Calculated properties

Task: estimate the r²SCAN on r²SCAN+rVV10 geometries result for a surface O atom (bonded to H and Si, and to Hf of the adsorbate; level with the adsorbate-free surface's top heavy atom) beside the adsorbed product of the step O-HfI3* + H2S → O-HfI2(SH)* + HI (earlier: HfI4 binds at O-H and loses I as HI) on α-cristobalite SiO2(101) with 4.9 single silanols per nm² (coverage 0.61 per nm²) (remark: the product may have lower forms).
Answer: ground-state QTAIM charge of O -1.50 e and Bader charge on O in the core-hole state, including the charge of the hole -1.06 e

Task: estimate the r²SCAN result for N on O's site next to a vacancy of O in monoclinic HfO2 (P21/c) (charge +1, on the O site with 3 Hf at 2.04 to 2.14 Å and the O site with 4 Hf at 2.14 to 2.25 Å).
Answer: Bader effective charge of an individual O atom at a distance of 4.0 Å from the defect center -1.35 e, Bader effective charge of an individual O atom at a distance of 5.0 Å from the defect center -1.32 e, Bader effective charge of an individual Hf atom at a distance of 5.0 Å from the defect center 2.66 e and Bader effective charge of an individual O atom at a distance of 5.1 Å from the defect center -1.34 e